When a MIM capacitor stack with an amorphous HfO<sub>2</sub> dielectric, TiN(001) electrodes and 5.2 added O atoms per nm² (interface #1) is calculated with HSE06 (remark: one small model of the interface; this method failed its lab check on electron barriers), the p-type SBH, E<sub>F</sub> − E<sub>VBM</sub>(oxide) is 2.78 eV.
We ran PBEsol on a stack of amorphous HfO2 between TaN(001) electrodes with 4.8 more O per nm² (interface 1) (remark: one small model of the interface; the same calculation in HSE06 failed its lab check on electron barriers) and found that its p-type SBH, E<sub>F</sub> − E<sub>VBM</sub>(oxide) is 2.79 eV.